Simulation summary

We ran DFT-HSE06 on an Al_Zr-Y_Zr pair in monoclinic zirconia (charge -1, spin 1/2, about C1 symmetry, nucleus: Zr with 7 O at 2.05 to 2.28 Å, 6.76 Å from the atom with the most spin) (remark: this charge is never the stable one) and found that its quadrupolar coupling constant of ⁹¹Zr is -24.0 MHz, its η is 0.11 and its site spin magnetisation (Voronoi-cell integration) is 0.000 electrons. When an Al_Hf-Ti_Hf pair in HZO (HfZrO4) (#7) (polar orthorhombic phase, Hf and Zr in alternate (001) planes, charge 0, spin 1/2, about C1 symmetry, nucleus: Zr with 7 O at 2.01 to 2.28 Å, 2.25 Å from the atom with the most spin) is calculated with DD-PBE0 on HSE06 geometries (remark: a lower, rearranged state exists), the quadrupolar coupling constant of ⁹¹Zr is -36.1 MHz and the site spin magnetisation (Voronoi-cell integration) is -0.007 electrons.